According to PBE0@PBE, trigonal Al2B2N2AsP [P3m1] (3:3 superlattice) has a calculated band-gap energy of 1.68 eV.